First-principles data

| Formula | Space group | Case | Theory | Remark | Binding energy (positive if they attract) [eV] |
|---|---|---|---|---|---|
| Mo | Im-3m | interstitial O paired with Mn substituting for Mo, 108-site supercell, 1.88 Å apart, sharing no host neighbours, O beside 5 Mo | PBEsol on rescaled r2SCAN geometries | not checked against measurements; the functionals find different magnetic states | 0.946 |
| Cu | Fm-3m | pair of substitutional Co and P atoms on the Cu sublattice, 108-site supercell, 2.44 Å apart, on lattice sites 2.53 Å apart, sharing 4 host neighbours | r2SCAN | this method missed its lab check on indium's pairs in Cu and Ag; a lower filling of the d orbitals may be missing | -0.004 |
| Ru | No. 194 | Cu-Cl complex (substitutional Cu and off-center substitutional Cl on two Ru sites), 96-site supercell, pair separation 2.73 Å, lattice-site separation 2.65 Å, 2 common host neighbors, Cl coordinated by 4 Ru | RPBE on rescaled r2SCAN geometries | the same calculation in r2SCAN missed its lab check on indium's pairs in Cu and Ag; may include binding to the vacancy beside Cl | 0.360 |
| NiSi | Pnma | off-center C_Ni paired with off-center O_Ni, MnP type structure, 96-site supercell, 2.59 Å apart, on lattice sites 3.85 Å apart, sharing 2 host neighbours, C beside 4 Si and 1 Ni, O beside 3 Si | r2SCAN | not checked against measurements; may include binding to the vacancies beside the guests; the interaction reaches far, so further shells and periodic images may matter | 0.207 |